Compound	Space group	Case	Theory	Remark	Result
polar orthorhombic (Pca21) Hf0.25Zr0.75O2 with Mg on 6.25% of the cation sites and compensating vacancies on 3.12% of the O sites	-	stress-free, one quasi-random Zr23Hf7Mg2O62 cell, single domain, axis 1 the long one and 3 along the polarization as counted from fluorite	r²SCAN	not checked against measurements	piezoelectric stress constant e33 -0.68 C/m2; piezoelectric stress constant e31 -0.90 C/m2; piezoelectric stress constant e32 -1.20 C/m2; piezoelectric stress constant e15 -0.05 C/m2; piezoelectric stress constant e24 0.69 C/m2
Si vacancy defect near the (001) Si/Si₂N₂O interface	-	3.5 Å on the Si side of interface 1, site bonded to 4 Si atoms	TASK	one site in one model; one charge is only metastable; the same calculation in HSE06 missed its lab check	-2/-3 CTL with respect to the VBM of Si 1.38 eV
substitutional nitrogen impurity (N_O) in amorphous In-Ga-Zn-O of composition In:Ga:Zn = 1:1:4	-	O site originally coordinated by Ga (1.83 Å), Zn (1.98 Å) and In (2.05 Å)	DD-PBE0	a learned potential made the glass; not checked against measurements, and a related check on crystals missed; one site in one model; includes a lasting rearrangement of the glass	(+/−) charge transition level below the CBM 0.68 eV
aqueous reaction Zr(OSiH₃)₂(OH)-OSiH₃ + H₃PO₄ (Zr–O cleavage, Zr silicate cluster model)	-	alternative path (not the lowest found) with the incoming ligand adding to the metal first, 3 extra explicit waters, 1 M etchant	LC-ωPBE-D3(BJ)/SMD//B3LYP-D4	this method missed its lab check; rough, as a constrained structure stands in for a saddle; the metal has fewer neighbors than in many solids, so may react far more easily than its film; the metal may hold too few waters; ωB97M-V's barriers on metals are below measured ones; forms with a further bridge, which can be much lower, were left out	effective activation Gibbs energy at 25 °C (maximum rise above the lowest preceding minimum, reactants included) 53.7 kJ/mol
a shorted capacitor of polar (Pca21) Hf0.5Zr0.5O2 (001) between Mo(110) electrodes	-	8 cation planes thick, ordered alloy, bcc Mo strained to fit the film, abrupt single-domain model, polarization counted from cubic fluorite, with Ru in place of the metal of the electrode's first plane at its top interface, polarized toward the top interface	r2SCAN+rVV10	not checked against measurements; an electrode reconstructed	ΔΦB,n,top relative to the unmodified interface 1.10 eV
a-InGaZnO₄ (6.9 OH/nm²)	-	band of the O-H stretch of OH bonded to Ga (one mode per cell) at the reacting site before the step O-H* + WF6 → O-WF5* + HF, 1.2 nm² per periodic cell	rev-vdW-DF2	not checked against measurements; one small patch, and a learned potential made the glass	out-of-plane IR intensity per cell 3.6 km/mol
beta-Si3N4	P63/m	K on Si's site, charge -3, K relaxed off the site, like an interstitial beside a vacancy, no free-carrier scattering, averaged over directions	HSE06 (partly with r2SCAN force constants) + T-matrix and Boltzmann transport	the same calculation in r2SCAN missed its lab check on dopants that give free carriers; the defect's scattering is probably a little low; this method makes the pure crystal's conductivity far too high; a defect's relative effect may be much too large; rough, as a distortion around the defect is nearly unstable	defect density required to reduce the lattice thermal conductivity by 10% at 300 K 3.8e+18 cm⁻³; defect density required to reduce the lattice thermal conductivity by 50% at 300 K 4.9e+19 cm⁻³
wurtzite GaN	P63mc	Li on Ga's site next to P on N's site, charge -1, spin 1/2, about C3v symmetry, nucleus: Ga with 4 N at 1.94 to 1.95 Å, 4.72 Å from the atom with the most spin, mean of 6 alike	r2SCAN on HSE06 geometries	the isotropic part lacks core polarization; in a test radical the isotropic part was over 25% off the all-electron value	A_iso(⁶⁹Ga) -5.21 MHz; anisotropic part (A∥ − a_iso)/2 of the ⁶⁹Ga hyperfine interaction 0.68 MHz
polar-oriented Al₀.₂₅Ga₀.₇₅N with SiO₂ overlayers	-	N atom (bonded to 1 Al at 1.80 Å and 3 Ga at 1.90 to 1.96 Å; 1.9 Å from the defect's centre; 1.6 Å into the Al0.25Ga0.75N from the interface at the metal face (0001) of Al0.25Ga0.75N) at a Ga dangling bond (backed by three N) (charge +1; 0.7 Å into the Al0.25Ga0.75N from the interface at the metal face (0001) of Al0.25Ga0.75N) in a stack	HSE06 ΔSCF	atoms' shifts narrowly missed their lab check; one small model of the interface	XPS binding-energy shift of N 1s from the same atom's defect-free value 0.53 eV
SiHCl₂ on tetragonal MoSi₂(112), Si-terminated, precovered with C₆H₆ (1.8 nm⁻²)	-	slab cell with a surface area of 1.65 nm²	optB88-vdW//rev-vdW-DF2	the same calculation in rev-vdW-DF2 missed its lab check on clean surfaces; an adsorbed state may be short-lived; the clean surface's cell may differ in width	adsorption energy penalty vs. the clean surface (positive = weaker binding) 0.07 eV
bilayer of a-HfO₂ on top of a-InGaZn₄O₇	-	O atom (bonded to 3 Zn at 1.97 to 2.08 Å and 1 Hf at 2.12 Å; 2.9 Å from the defect's centre; 0.7 Å into the amorphous InGaZn4O7 from the interface) at an O vacancy (charge +2; 2.7 Å into the amorphous InGaZn4O7 from the interface) in a stack	HSE06 ΔSCF	atoms' shifts narrowly missed their lab check; one small model of the interface; includes a wider rearrangement of the stack	XPS binding-energy shift of O 1s from the same atom's defect-free value 0.61 eV
alpha-quartz SiO₂	-	Sn-on-Si substitution neighboring a Ga-on-Si substitution, charge 0, spin 1/2, about C1 symmetry, nucleus: Si with 4 O at 1.59 to 1.62 Å, 3.34 Å from the atom with the most spin	DD-PBE0 on HSE06 geometries	-	∫(ρ↑ − ρ↓) dV over the atom's Voronoi cell -0.001 electrons
NbN	P6̄m2	Bi-on-N substitution, element-rich limits at μi = μi(pure element) or where a vacancy formation energy reaches zero, other compounds neglected	RPBE on r2SCAN geometries	not checked against measurements	dissolution energy of Bi from bulk Bi (Nb-rich) 9.78 eV; dissolution energy of Bi from bulk Bi (N-rich) 11.69 eV
free-standing (011) slab of polar orthorhombic (Pca21) ZrO₂ with 8 cation layers	-	polar axis ∥ c, H₂O adsorbed on both sides (4 per side per 38 Å² cell), the positive side losing 1 H⁺ per cell to the negative side	r2SCAN+rVV10	not checked against measurements	surface stress along the 5.27 Å cell edge (tensile positive) -0.86 N/m; in-plane surface stress normal to the 5.27 Å lattice vector (positive = tensile) 0.51 N/m; absolute off-diagonal component of the surface stress tensor, with one axis along the 5.27 Å cell edge 0.19 N/m
Er-substituted Pbca Hf₀.₅Zr₀.₅O₂ (antipolar orthorhombic), Er/(all cations) = 6.25%, compensating O vacancy site fraction = 1.56%	-	in-plane lattice fixed to the polar phase's (111) plane at 0% biaxial strain, most stable orientation of this phase, one Hf₁₅Zr₁₅Er₂O₆₃ special quasirandom structure	LDA	not checked against measurements	film energy relative to the polar orthorhombic phase (Pca2_1) film -12.2 meV per formula unit
In₂O₃ in the amorphous state	-	one H2 molecule, at one cell's bottleneck, in a ring of 4 In and 4 O atoms, centred 1.42 Å from the nearest atom of the undisturbed glass, closest contact H to O 1.79 Å, at the transition state	r2SCAN+rVV10	a learned potential made the glass; for the intact gas, which may also react with the glass	highest harmonic frequency from the guest-only partial Hessian 3950 cm^-1; 2nd highest harmonic vibrational wavenumber of the guest in the rigid glass 1130 cm^-1; 3rd highest harmonic frequency of the guest (host atoms fixed) 750 cm^-1; 4th highest harmonic frequency of the guest (host atoms fixed) 540 cm^-1; 5th highest harmonic frequency of the guest (host atoms fixed) 460 cm^-1